The band of the Rh-F stretch of F bonded to Mo and Rh (mixed with the skeletal bend at Mo bonded to five F and three Rh; 2 modes per cell) at the reacting site after the step MoF6 → MoF5* + F* on clean Rh(111) (lateral cell size 1.0 nm²) was studied in r²SCAN+rVV10 (remark: not checked against measurements; the product may have lower forms), where its infrared intensity (per cell, field normal to the surface) equals 13 km/mol. a shorted capacitor of polar (Pca21) Hf0.5Zr0.5O2 (111) between Pt(111) electrodes (6 cation planes thick, ordered alloy, fcc Pt strained to fit the film, abrupt single-domain model, polarization counted from cubic fluorite, with Y in place of all the outermost cations and 1/2 O removed for each outermost cation at its top interface, polarized toward the top interface, at the interface that the polarization points toward) was studied in r²SCAN+rVV10 (remark: not checked against measurements; an electrode reconstructed; the film reconstructed here), where its distance from the film's outermost cations to the electrode's first plane equals 2.83 Å, its buckling of the electrode's first plane equals 0.20 Å, its Bader charge of the nearer half of the electrode equals -2.33 e/nm², its mean Bader charge of the film's outermost O equals -1.24 e and its greatest height of the film's O beyond its outermost cations equals 0.87 Å. Within ωB97X-D3(BJ), the gas-phase abstraction MoH2(EtCp)2 + NH2 → MoH(EtCp)2 + NH3 is found to have a reaction entropy at 298 K and 1 bar of 0.4 J/(mol K) and a zero-point contribution to the reaction enthalpy of 14.7 kJ/mol. the gas-phase dissociative ionization e⁻ + Mg(OH)(Me-amd) → Mg(Me-amd)⁺ + OH + 2 e⁻ (Me-amd: N,N'-dimethylacetamidinato) was studied in PBE0-D3(BJ)//ωB97X-D3(BJ) (remark: not checked against measurements), where its thermochemical threshold energy at 0 K equals 10.53 eV. the dissociation of adsorbed CCO to adsorbed CO and C on the Mo(321) surface with atomic oxygen preadsorbed at a coverage of 18.9 nm⁻² (simulation cell of 1.11 nm² in the surface plane) was studied in harmonic transition-state theory on r²SCAN+rVV10//rev-vdW-DF2 (remark: the same calculation in rev-vdW-DF2 missed its lab check on clean surfaces' barriers; the surface itself rearranges; the layer rearranges into a higher form than its reference, and a lower one may exist; an adsorbed state may be short-lived; the layer has a lower arrangement that the search missed; counts from the reactant's rearranged layer; may include a further rebuilding of the surface), where its log10 of the backward rate constant in s⁻¹ (300 °C, per site at unit coverages) equals -19.0. Within r²SCAN with HSE06 band edges + a hydrogenic model with r²SCAN's band mass, a substitutional aluminum impurity at the zinc site (AlZn) in ordered ZnSe<sub>0.25</sub>S<sub>0.75</sub> [P-43m, No. 215] (ordered alloy, under the most favorable growth conditions for the defect, Δμ_Al = -0.28 eV and Δμ_Zn = 0 eV relative to the elemental phases) (remark: not checked against measurements) is found to have a formation energy with Fermi level at valence band top (charge 0) of 1.21 eV. the reaction Al(CH3CH(CH2)CH3)2(dmap)* → Al(CH3CH(CH2)CH3)2* + dmap* on Al-terminated Ni2Al3(10-11) (dmap: 1-dimethylamino-2-propoxide) was studied in optB88-vdW//rev-vdW-DF2 (remark: this method puts whole depositions too far uphill), where its reaction energy (each species adsorbed separately) equals -0.20 eV. A Zn atom (bonded to 4 O at 1.91 to 2.00 Å) in indium zinc oxide (amorphous, 1 In per 2 Zn) (undefected host, quenched structure no. 7) was studied in r2SCAN (remark: such values missed their lab check; a learned potential made the glass), where its quadrupole coupling C_Q of ⁶⁷Zn equals 20.9 MHz and its field-gradient asymmetry η equals 0.54. Within r2SCAN, a Ge dangling bond (backed by three O) with added OH near the interface of GeO2 on Ge(001) (3.6 Å into the amorphous GeO2 from interface 2) (remark: one site in one model; this method missed its lab check) is found to have a O-H bond length (charge state 0) of 0.972 Å, a harmonic O-H stretch wavenumber (charge state 0) of 3574 cm-1, an anharmonic O-H stretch wavenumber (charge state 0) of 3338 cm-1, a harmonic O-D stretch wavenumber (charge state 0) of 2602 cm-1 and an anharmonic O-D stretch wavenumber (charge state 0) of 2477 cm-1. An interstitial aluminum atom (Al<sub>i</sub>) in corundum-type gallium(III) oxide (charge state +3, free-carrier scattering neglected, directionally averaged) was studied in PBEsol (partly with r²SCAN force constants) + T-matrix and Boltzmann transport (remark: the same calculation in r2SCAN missed its lab check on dopants that give free carriers; the defect's scattering is probably a little low), where its lattice thermal conductivity at 300 K (1e17 defects/cm³) equals 15.2 W/(m K), its lattice thermal conductivity at 300 K (1e18 defects/cm³) equals 15.2 W/(m K), its lattice thermal conductivity at 300 K (1e19 defects/cm³) equals 14.6 W/(m K), its lattice thermal conductivity at 300 K (1e20 defects/cm³) equals 11.3 W/(m K) and its lattice thermal conductivity at 300 K (1e21 defects/cm³) equals 5.94 W/(m K). Within r2SCAN, a freestanding 0.87 nm (111) film of titanium disilicide (TiSi<sub>2</sub>) [Fddd, No. 70] (cell setting a shortest and c longest, 14 layers thick, Si termination top and bottom with the cut 0.28 Å above the next Si layer, ordered adsorbed H at 4.4 nm⁻² on the top side only, 300 K, current flowing along [1-10]) (remark: not checked against measurements; for the clean film: partly reconstructed from the ideal cut) is found to have a ratio to the clean film's ballistic conductance (along the same crystal direction) of 0.725. Within HSE06-D3(BJ)//r²SCAN+rVV10, the reaction C2H2(g) → C2H2* (addition to dangling bonds; one C atom bonds to each site) at the two atoms of one dimer (bare Si and bare Si) on otherwise Cl-terminated Si(001)-(2×1) (periodic cell with a 2.36 nm² cross section) (remark: not checked against measurements) is found to have an adsorption energy before reaction (negative if bound) of -0.84 eV and a reaction energy (from the separated reactants to the product) of -3.37 eV. Within PBEsol, Cl diffusion along the coincidence interface of Ir(111) with bcc Ta(110) (6:5 lattice match, 19.5° rotation, strains of 0.8% and -1.3% in Ta) (remark: the same calculation in r2SCAN missed its lab check; an idealized interface; metastable, as the host can rebuild around the defect) is found to have an activation energy including any defect formation (along [-101]) of 2.84 eV, an activation energy including any defect formation (along [1-21]) of 3.17 eV, an activation energy in the easiest direction minus the bulk's of -0.62 eV and an activation energy in the easiest direction minus the bulk's, plus the segregation energy of -2.25 eV. Within binary-encounter-Bethe (BEB) theory on G0W0 levels//ωB97X-D3(BJ), gaseous TeOF3 (name: trifluorooxotellurium) (remark: this method missed its lab check) is found to have a peak total electron-impact ionization cross section of 8.67 Å². H atom transfer from adsorbed AlH<sub>3</sub> to the Al-terminated NiAl(100) surface, leaving AlH<sub>2</sub>* was studied in optB88-vdW//rev-vdW-DF2 (remark: the same calculation in rev-vdW-DF2 missed its lab check), where its activation barrier from the adsorbed reactant equals 0.40 eV and its energy of the transition state relative to the gas-phase reactant equals -2.42 eV. Within r²SCAN with a full core hole, an O atom (neighbours Ga at 1.89 Å (which has 5 O), In at 2.14 Å (6 O), In at 2.18 Å (6 O), In at 2.48 Å (6 O)) in amorphous In-Ga-Zn-O (In:Ga:Zn = 2:1:1) (defect-free quenched configuration #8, spectral broadening 1 eV, measured ZnO peak used as the energy calibration standard) (remark: not checked against measurements; a learned potential made the glass) is found to have a peak cross-section of the O K-edge absorption (1st of 3 peaks) of 1.07 Mb, a peak cross-section of the O K-edge absorption (2nd of 3 peaks) of 0.81 Mb and a peak cross-section of the O K-edge absorption (3rd of 3 peaks) of 0.86 Mb. polar orthorhombic (Pca21) ZrO2 with Tm on 6.25% of the cation sites and compensating vacancies on 1.56% of the O sites (stress-free, one quasi-random Zr30Tm2O63 cell, uniform polarization reversal with the polar and spacer layers swapping roles) was studied in HSE06 on r²SCAN+rVV10 geometries (remark: not checked against measurements), where its switching barrier equals 32.9 meV per formula unit. Within LAK on r²SCAN geometries, a Zn atom (bonded to 4 O; 3.56 Å from the defect) at an O vacancy holding two H (charge +2; as one H on metal and a hydroxyl; the missing O was bonded to 1 In, 1 Ga and 2 Zn; nearest metals Zn at 2.0 Å, Zn at 2.0 Å, In at 2.2 Å, Ga at 2.4 Å and Zn at 3.4 Å) in amorphous In-Ga-Zn-O (In:Ga:Zn = 1:1:2) (remark: such values missed their lab check; a learned potential made the glass) is found to have a quadrupole coupling C_Q of ⁶⁷Zn of 14.7 MHz. A substitutional yttrium impurity at the tantalum site (YTa) in tantalum mononitride (TaN) [P-6m2, No. 187] (rich limits from the elemental reference phases or the onset of spontaneous vacancy formation, neglecting secondary compound phases) was studied in RPBE on r²SCAN geometries (remark: not checked against measurements), where its solution energy (Ta-rich, Y from bulk Y) equals 1.47 eV and its solution energy (N-rich, Y from bulk Y) equals -0.42 eV. Within PBEsol ΔSCF on r²SCAN+rVV10 geometries, a C atom (bonded to 3 H and C; one of 6 alike) of intact adsorbed 2,2,6,6-tetramethyl-3,5-heptanedione (enol) on hydroxylated monoclinic HfO2(-111), with 2.3 terminal OH and 2.3 bridging OH per nm² (coverage 0.57 per nm²) (remark: not checked against measurements; at best metastable, as a reacted form is lower) is found to have a core-level C 1s binding-energy shift (relative to C bonded to 3 H and C in gaseous Hthd, a mean over 6 such atoms) of -0.31 eV. An O atom (bonded to 2 In and 1 Ga; 3.94 Å from the defect) at an O vacancy (charge 0; the missing O was bonded to 2 In and 1 Ga; nearest metals In at 1.9 Å, In at 2.1 Å, Ga at 2.1 Å, In at 3.4 Å and In at 3.5 Å) in amorphous In-Ga oxide (In:Ga = 3:1) was studied in r2SCAN (remark: such values missed their lab check; a learned potential made the glass; it may ionize in a larger cell), where its quadrupole coupling C_Q of ¹⁷O equals 5.41 MHz and its field-gradient asymmetry η equals 0.36. Within HSE06-D3(BJ)//r²SCAN+rVV10, the reaction O-SiH3* + H2O → O-SiH2(OH)* + H2 (co-reactant's ligand exchange; following O-H* + SiH3(NiPr2) → O-SiH3* + HNiPr2; the grafted Si is bonded to one O of the surface) on hydroxylated α-Al<sub>2</sub>O<sub>3</sub>(0001) with 15.3 bridging OH per nm² (periodic cell with a 1.37 nm² cross section) (remark: not checked against measurements) is found to have an adsorption energy before reaction (negative if bound) of -0.63 eV, a reaction energy (from the separated reactants to the separated products) of -1.08 eV, a reaction energy (from the separated reactants to the adsorbed products, before desorption) of -1.17 eV and a desorption energy of the gaseous product of 0.10 eV. Calcium diffusion via vacancies in titanium (Ti) [P6<sub>3</sub>/mmc, No. 194] (substitutional on the Ti site, paired with V_Ti) was studied in r2SCAN (remark: this method missed its lab check on differences between solutes; a structure wasn't relaxed in its final electronic state), where its activation energy of diffusion with equilibrium vacancies equals 2.52 eV and its activation energy of diffusion at a fixed vacancy concentration equals 0.18 eV. Within HSE06-D3(BJ)//r²SCAN+rVV10, the etch step (*Ge)3GeBr + HBr(g) → (*Ge)2GeBr2 + *GeH (HBr breaking the Ge-Ge back bond) on H/Ge(111) at a coverage of one H on every top-layer Ge atom (periodic slab with a lateral area of 1.25 nm²) (remark: not checked against measurements) is found to have an adsorption energy before reaction (negative if bound) of -0.29 eV and a reaction energy (from the separated reactants to the product) of 0.45 eV.